compound  space group  system  method  result
Ca2LaGa4  Immm, no. 71  -  r2SCAN meta-GGA  r2SCAN electron-phonon resistivity at room temperature in the lowest-resistivity direction, including any SOC correction 37.60 micro-ohm cm
Sc2AsS  R-3m, no. 166  spin-orbit: if heavy  r2SCAN meta-GGA  r2SCAN electron-phonon resistivity at room temperature in the lowest-resistivity direction, including any SOC correction 17.14 micro-ohm cm; resistivity anisotropy ρ_max/ρ_min (r2SCAN, with any spin-orbit correction) 1.10; phonon-limited resistivity at 77 K from the Ziman formula (r2SCAN, including any spin-orbit correction) 1.93 micro-ohm cm; d ln ρ_e-ph/dT at room temperature (r2SCAN, SOC-corrected where applicable) 0.384 % per K; τ_Drude(300 K) 11.0 fs; r2SCAN plasma frequency 4.93 eV
GaTi3N2  P6_3/mmc, no. 194  -  r2SCAN meta-GGA  r2SCAN electron-phonon resistivity at room temperature in the lowest-resistivity direction, including any SOC correction 74.18 micro-ohm cm
Ca2Cu2Ga  Immm, no. 71  -  r2SCAN meta-GGA  r2SCAN electron-phonon resistivity at room temperature in the lowest-resistivity direction, including any SOC correction 11.24 micro-ohm cm
Sc2Zr2N3  C2/m  -  r2SCAN meta-GGA  r2SCAN electron-phonon resistivity at room temperature in the lowest-resistivity direction, including any SOC correction 33.63 micro-ohm cm
Zr2Nb2C3  C2/m, no. 12  -  r2SCAN meta-GGA  r2SCAN electron-phonon resistivity at room temperature in the lowest-resistivity direction, including any SOC correction 13.61 micro-ohm cm
Nb13In3  Amm2, no. 38  -  r2SCAN meta-GGA  r2SCAN electron-phonon resistivity at room temperature in the lowest-resistivity direction, including any SOC correction 68.20 micro-ohm cm
Sc3Mg2Pd3  P6_3/mcm, no. 193  -  r2SCAN meta-GGA  r2SCAN electron-phonon resistivity at room temperature in the lowest-resistivity direction, including any SOC correction 60.68 micro-ohm cm